We ran PBE on Ba2LaNbO6 in C2/m (+2% biaxial strain in the (100) plane) (remark: doubtful) and found that its hole mass (harmonic mean over directions) is 2.551 m_e.
We ran PBE on Dion–Jacobson layered perovskite CsLaNb2O7 (-1% uniaxial deformation along [100]) and found that its hole mass (harmonic mean over directions) is 1.524 m_e, its energy relative to the unstrained cell is 1.094 meV/atom and its uniaxial stress, positive in tension is -2.000 GPa.
When In3AlO6 in Cm, monoclinic is calculated with PBE (remark: doubtful), the hole mass (harmonic mean over directions) is 1.998 m_e.
When In2SSe2 in P3m1, trigonal is calculated with r2SCAN+D4 (remark: doubtful), the hole mass (harmonic mean over directions) is 0.781 m_e.
When strontium magnesium tungstate in P4/mcc, tetragonal is calculated with r2SCAN (remark: doubtful), the hole mass (harmonic mean over directions) is 1.654 m_e.
We ran LDA on Mn2SnMoO7 in Cm, monoclinic (-2% (001) biaxial strain) (remark: doubtful: the gap is so narrow that the bands may be inverted) and found that its hole mass (harmonic mean over directions) is 1.656 m_e.
We ran RPBE on a sheet of Cd3ZnCl8 and found that its hole mass (harmonic mean over directions) is 1.076 m_e.
We ran AM05 on HfSiC2 in R3m, rhombohedral (remark: doubtful) and found that its hole mass (harmonic mean over directions) is 1.213 m_e.
We ran LDA on InGa3Al2N6 in Cm (-3% biaxial strain in the (001) plane) (remark: doubtful) and found that its hole mass (harmonic mean over directions) is 0.653 m_e.
When magnesium hafnate in I4/mcm, tetragonal is calculated with r2SCAN (remark: doubtful), the hole mass (harmonic mean over directions) is 0.935 m_e.
We ran PBE on buetschliite (K2CaC2O6) (-0.5% (0001) biaxial strain) (remark: doubtful) and found that its hole mass (harmonic mean over directions) is 2.338 m_e.
When pyrophanite (manganese metatitanate) in R-3, rhombohedral is calculated with WC (remark: not the ground state; doubtful), the hole mass (harmonic mean over directions) is 2.320 m_e.
We ran PBEsol on yttrium orthotantalate in Pmn2_1, orthorhombic (remark: doubtful) and found that its hole mass (harmonic mean over directions) is 4.705 m_e.
We ran BLYP on OsPSb in Pmn21 and found that its hole mass (harmonic mean over directions) is 0.842 m_e.
When NaGdTi2O6 in I-42m, tetragonal is calculated with PBEsol, the hole mass (harmonic mean over directions) is 0.995 m_e and the largest spin moment on one atom is 6.778 μB.
We ran PBEsol on Pb2HfSnO6 in P4mm, tetragonal and found that its hole mass (harmonic mean over directions) is 0.925 m_e.
We ran PBEsol on Zn3CdTe4 in P6_3mc, hexagonal and found that its hole mass (harmonic mean over directions) is 0.206 m_e.
When Ba3ZrHf2O9 in P4/mmm, tetragonal is calculated with r2SCAN+rVV10 (remark: doubtful), the hole mass (harmonic mean over directions) is 1.264 m_e.
We ran PBE on GeSi5N8 in I-4, tetragonal (-1.5% (001) biaxial strain) (remark: doubtful) and found that its hole mass (harmonic mean over directions) is 1.323 m_e and its energy relative to the unstrained cell is 4.926 meV/atom.
We ran PBEsol on InScN2 in P3m1, trigonal (+1% uniaxial deformation along [1-100]) (remark: doubtful) and found that its hole mass (harmonic mean over directions) is 0.599 m_e.
We ran PBE on InGaAl2Sb4 in Pm, monoclinic (-1.5% uniaxial deformation along [001]) (remark: doubtful: the gap is so narrow that the bands may be inverted) and found that its hole mass (harmonic mean over directions) is 0.107 m_e.
When a sheet of As2Te3 (+1.2% biaxial strain in its plane) is calculated with GLLB-SC, the hole mass (harmonic mean over directions) is 0.308 m_e.
We ran PBE on Pb3Zr2O7 in I4/mmm, tetragonal (P = 3 GPa) and found that its hole mass (harmonic mean over directions) is 0.504 m_e.
When lead zirconate titanate 50/50 in P4/mmm, tetragonal is calculated with LDA, the hole mass (harmonic mean over directions) is 0.431 m_e.
We ran PBE on Sr2ZnS3 in Pnma, orthorhombic and found that its hole mass (harmonic mean over directions) is 0.633 m_e.
When Pb2ZrSnO6 in I4mm is calculated with r2SCAN+rVV10, the hole mass (harmonic mean over directions) is 0.725 m_e.
When Al3PN2 in Cmc2_1, orthorhombic (-1.5% uniaxial deformation along [001]) is calculated with PBE (remark: doubtful), the hole mass (harmonic mean over directions) is 0.925 m_e.
We ran PBEsol on YLuO3 in P3m1 (-3% biaxial strain in the (0001) plane) and found that its hole mass (harmonic mean over directions) is 0.873 m_e.
When WCrO6 in P2_1/m, monoclinic (+2% (001) biaxial strain) is calculated with rev-vdW-DF2, the hole mass (harmonic mean over directions) is 1.907 m_e, the energy relative to the unstrained cell is 5.191 meV/atom and the mean in-plane stress, positive in tension is 3.430 GPa.
When LaY3O6 in Cm, monoclinic (-0.8% uniaxial deformation along [001]) is calculated with LDA, the hole mass (harmonic mean over directions) is 0.979 m_e.
We ran revPBE+D3(BJ) on dicesium oxide in R-3m, rhombohedral (applied [0001]–[1-100] shear of +4.5%) (remark: doubtful) and found that its hole mass (harmonic mean over directions) is 2.605 m_e.
When α-trisilicon tetranitride in P31c, trigonal is calculated with GLLB-SC, the hole mass (harmonic mean over directions) is 1.488 m_e.